Computed values

At the HSE06 on r2SCAN geometries level, an In atom (neighbours O at 2.06, 2.09, 2.29 and 2.30 Å; H at 1.79 Å; nearest metal Zn at 3.14 Å; 1.79 Å from the defect) at an O vacancy holding one H (charge 0; as H on metal; the missing O was bonded to 4 In; nearest metals In at 2.1 Å, In at 2.1 Å, In at 2.6 Å, In at 2.6 Å and In at 2.9 Å) in amorphous In-Ga-Zn-O (In:Ga:Zn = 3:1:1) (remark: not checked against measurements; a learned potential made the glass; it may ionize in a larger cell; this method's Ga and In couplings were 30 to 70% too small in two measured radicals; the isotropic part lacks core polarization; this form is never the stable one in HSE06) shows a ¹¹⁵In isotropic hyperfine coupling constant of 533 MHz, a principal hyperfine parameter Aii of ¹¹⁵In (smallest in magnitude) of 515 MHz, a principal value of A(¹¹⁵In) with the second-largest magnitude of 516 MHz and an A_max(¹¹⁵In) (hyperfine principal value of largest magnitude) of 566 MHz.
According to RPBE//rev-vdW-DF2, TaNCl adsorbed on the N termination of epsilon-TaN(10-11) (remark: the same calculation in rev-vdW-DF2 missed its lab check) has a formation energy ΔEf with respect to solid tantalum and gaseous HCl, NH3 and H2 of -2.39 eV.